Calculated properties

DFT (r2SCAN) predicts that La4NNi2 (C2/m, #12) has a resistivity times mean free path along worst axis of 29.0 ×10⁻¹⁶ Ω m².
DFT (r2SCAN) gives AgAl3 (R-3m) a resistivity times mean free path along worst axis of 8.08 ×10⁻¹⁶ Ω m².
DFT (r2SCAN) gives Pd9Sc2V (P4/mmm, #123) a resistivity times mean free path along worst axis of 46.9 ×10⁻¹⁶ Ω m².
DFT (r2SCAN) gives Ca2CuNi3Sn4 (P-4m2, #115) a resistivity times mean free path along worst axis of 23.3 ×10⁻¹⁶ Ω m².
DFT (r2SCAN) gives B4Ta3 (Immm, #71) a resistivity times mean free path along worst axis of 13.0 ×10⁻¹⁶ Ω m².
DFT (r2SCAN) gives CaSi3Zn4 (P4/mmm, #123) a resistivity times mean free path along worst axis of 36.7 ×10⁻¹⁶ Ω m².
DFT (r2SCAN) gives Ag3MgSr4 (Pmm2, #25) a resistivity times mean free path along worst axis of 30.7 ×10⁻¹⁶ Ω m².
DFT (r2SCAN) gives Mg6RuTe2 (P-62m) a resistivity times mean free path along worst axis of 64.9 ×10⁻¹⁶ Ω m² and a spin polarisation of current of 27 %.